Calculated properties

According to r²SCAN ΔSCF on r²SCAN+rVV10 geometries, a Br atom (in Br3Ti; bonded to Ti, and to Si of the surface) of reacted TiBr4 (split into Br3Ti (on Ni and Si) and Br (on Si)) on clean NiSi(010) (Pnma setting, b the shortest axis) (adsorbed at a surface density of 0.89 × 10¹⁴ per cm²) (remark: its lab check passed, but had no case like this; the thin slab distorts; the surface is metastable, as it has a lower form; other products may be lower) has a Br 3d5/2 core-level binding energy relative to EF (calibrated against one experimental peak) of 69.18 eV.

At the HSE06 ΔSCF on r²SCAN+rVV10 geometries level, a Br atom (bonded to Br, and to Hf of the surface) of intact adsorbed Br2 on hydroxylated (-111) face of monoclinic-phase HfO2 bearing 2.3 terminal and 2.3 bridging OH groups per square nanometer (adsorbed at a surface density of 0.76 × 10¹⁴ per cm²) (remark: its lab check passed, but had no case like this; less sure, as electrons probably drifted into a level that the hole pulls down) shows a Br 3d5/2 BE (vs. E_vac of the adsorbate-free surface, one-point calibration to experiment) of 75.67 eV.